compound, space group, case, theory, net magnetic moment [μB per atom]
Ni (001), -, 3.5 Å thick film, DFT (PBE), 0.72
TiCrSb2, P-3m1, "(11-20) surface, 4.0 Å film", r2SCAN meta-GGA, 1.00
WNbVMoO10, Pmm2, -, LAK, 0.01
Li2MnO2F (010), "Cc, monoclinic", 13.1 Å thick film, DFT (PBEsol), 0.67